First-principles data

| crystal | space group | system | theory | remark | lowest optical phonon frequency at Γ (imaginary shown as negative) [1/cm] |
|---|---|---|---|---|---|
| YScIn6 | P4/mmm | - | PET-MAD-S 1.6 (machine-learned potential) | - | 62.82 |
| SrZn2O3 | Immm | - | SevenNet-0 (machine-learned potential) | - | 92.70 |
| RuPt | P4/mmm | +3.38% shear strain between [001] and [100] | PET-OMAD-S (machine-learned potential) | - | 152.5 |
| ZrSPo | Pnma | - | rVV10 | - | 15.37 |
| Fe2Pt3Ni7 | C2/m | - | SevenNet-l3i5 (machine-learned potential) | - | 48.43 |
| Zn6Si2NF | Fm-3m | - | PET-MAD-S 1.6 (machine-learned potential) | - | -184.1 |
| Mn2PtNi9 | P4/mmm | - | MACE-MPA-0 (machine-learned potential) | - | 88.61 |
| YNi7Al4 | Pm | - | MACE-MPA-0 (machine-learned potential) | - | 72.80 |
| C4H2N2O4 | P21/c | under 1.5 GPa | SevenNet-0+D3(BJ) (machine-learned potential) | - | 88.93 |
| Zr3C | P6322 | - | PBEsol | - | 63.33 |
| Nb3PtO8 | Cm | - | PBEsol | - | 10.89 |
| CaYIr2Ga | Imm2 | - | MACE-MPA-0 (machine-learned potential) | - | 72.29 |
| SnZrO3 | P4mm | - | MACE-MPA-0+D3(BJ) (machine-learned potential) | - | -93.87 |
| CoLi7 | Fm-3m | - | PBEsol | not the ground state | 97.30 |
| KNbS3 | Amm2 | - | vdW-DF3-opt1 | - | 80.23 |
| SrPtH4 | Immm | - | PET-OMat-S (machine-learned potential) | - | 76.14 |